Computed values

Q: What does LAK give for CaCo<sub>2</sub>Pb<sub>2</sub> in I4/mmm (remark: doubtful: it includes the strain energy of another functional's geometry)?
A: The E<sub>form</sub> is 0.45 eV atom⁻¹.

Q: What does LDA give for SiSn in P6<sub>3</sub>mc (remark: doubtful: the gap is so narrow that the bands may be crossed or inverted)?
A: The calculated min. direct gap is 0.127 eV.

Q: What does HSE give for Lu<sub>2</sub>Cu<sub>2</sub>SrPbS<sub>6</sub> in Amm2 (+1.5% [100] uniaxial strain)?
A: The average volume per atom is 21.4 Å³/atom.

Task: estimate the HSE result for Ti<sub>2</sub>NbTe<sub>4</sub> in C2/m (remark: doubtful: the run may have ended in a false, metastable or unconverged electronic or spin state).
Answer: maximum spin magnetic moment on a single atom 1.006 Bohr magnetons

Task: estimate the MACE-MPA-0 (machine-learned potential) result for BiGaO<sub>2</sub>S in P4mm.
Answer: average volume per atom 16.3 Å³/atom

Task: estimate the Stillinger-Weber (force field) result for Hg<sub>3</sub>S<sub>2</sub>Se in R3m.
Answer: C<sub>44</sub> 20.00 GPa, polycrystalline Poisson's ratio ν (Hill average) 0.341, polycrystalline longitudinal sound velocity 3.410 km/s, shear sound speed (polycrystalline) 1.676 km/s and Debye temperature from elastic wave velocities 188.9 K

Q: What does r2SCAN+rVV10 give for Ti<sub>2</sub>Co<sub>3</sub>NiAl<sub>10</sub> in Amm2 (+0.8% [010] uniaxial strain)?
A: The DOS within ~0.4 eV of E<sub>F</sub> is 0.424 states/eV per atom.

Task: estimate the r²SCAN result for CdMg<sub>3</sub>O<sub>4</sub> in R-3m (remark: doubtful).
Answer: hole eff. mass (directional harmonic avg.) 0.996 m₀

Q: What does EAM (force field) give for Fe<sub>6</sub>PtPd in C2/m (P4/mmm-ordered)?
A: The average volume per atom is 12.3 Å³/atom.

Q: What does MS2 give for Hf<sub>4</sub>ZrRh in P4/mmm (remark: doubtful: it includes the strain energy of another functional's geometry)?
A: The E<sub>form</sub> is -0.28 eV atom⁻¹.

Task: estimate the MACE-MPA-0 (machine-learned potential) result for TaTiCo<sub>3</sub>Cu in R3m (+1.6% [0001] uniaxial strain).
Answer: energy difference ΔE with respect to the unstrained lattice 2.276 meV per atom and σ<sub>uniaxial</sub> (tensile > 0) 3.571 GPa

Q: What does SevenNet-l3i5 (machine-learned potential) give for RbKAgSb in P-6m2?
A: The bulk elastic modulus is 19 GPa.

Q: What does MACE-MPA-0 (machine-learned potential) give for Hg2Cd2SeTe3 in P3m1?
A: The softest optical mode frequency at q = 0 (negative if unstable) is 20.68 1/cm.

Q: What does MACE-MPA-0 (machine-learned potential) give for Zr<sub>2</sub>Ni<sub>4</sub>GaSb in P-3m1 (+1% [1-100] uniaxial strain)?
A: The average volume per atom is 15.4 Å³/atom.

Task: estimate the GGA-PBEsol result for Nb6MoOs in Pmmm.
Answer: DOS within ~0.2 eV of E<sub>F</sub> 0.637 states/eV per atom

Task: estimate the PBEsol+DMFT result for LiRhSi<sub>2</sub> in P4/nmm.
Answer: calculated bandgap 0.00 eV